| Formula | Symmetry | Case | Theory | Remark | Result | lab value |
|---|---|---|---|---|---|---|
| AlB2 | P6/mmm | Cu substituting for Al, 1 in 18 | MS0 | - | D(E) averaged from about 0.4 eV below to about 0.4 eV above EF 0.117 states/eV per atom | - |
| triclinic Zn₂HgS₃ | P1, No. 1 | - | rVV10 | - | Zn–neighbour distance averaged over the 2 closest atoms 2.358 Å | - |
| tetragonal CrFe₂GaC | P4/mmm, No. 123 | neutral vacancy on the Cr sublattice, 30-atom cell | r2SCAN meta-GGA | - | D(E) averaged from about 0.4 eV below to about 0.4 eV above EF 0.649 states/eV per atom; spin polarization near EF -32.33 %; net magnetic moment of the simulation cell (spin only) 37.29 μB; maximum site-projected spin moment 2.297 μB | - |
| ZnMoN2 | P63/mmc | (11-20) surface, 7.2 Å film | HSE06 hybrid DFT | - | IP 4.23 eV | - |
| UAs | Pm-3m | (110) surface, 7.3 Å film | HSE06 hybrid DFT | - | calculated bandgap 0.00 eV | bulk UAs (Fm-3m): band gap = 0 eV (a metal, no gap) |
| C15 NbCo2 | Fd-3m | Hf substituting for Co, 1 in 16 | GGA-PBEsol | - | D(E) averaged from about 0.4 eV below to about 0.4 eV above EF 1.448 states/eV per atom | - |
| orthorhombic ordered Na₀.₇₅Li₀.₂₅S | C222, No. 21 | - | vdW-DF3-opt1 | - | calculated bandgap 1.41 eV | - |
| tetragonal Nb₅Cr₄Al | P4/mmm, No. 123 | - | HSE06 hybrid DFT | doubtful: it includes the strain energy of another functional's geometry | formation energy per atom 0.34 eV/atom | - |
| tetragonal Ti₅GeSb₂ (1 0 1) | I4/mcm, No. 140 | 4.6 Å film | GGA-PBEsol | - | workfunction 4.28 eV | - |
| hexagonal CoNiAs | P-62m, No. 189 | - | GGA-PBEsol | - | formation energy per atom -0.22 eV/atom | - |
| Mn4Co8Ga3Al | R-3m | Tl substituting for Ga (site 2 of 2), 1 in 9 | GGA-PBEsol | - | lattice parameter a 4.001 Å; unit-cell parameter c 39.23 Å; average distance from the dopant site to its 8 nearest neighbors 2.558 Å; volume change per atom 1.520 % | - |
| monoclinic Sb₂SSeI₂ | Pm, No. 6 | ultrathin sheet, 1 layer | PBEsol+D3(BJ) | - | calculated smallest direct gap 1.676 eV | - |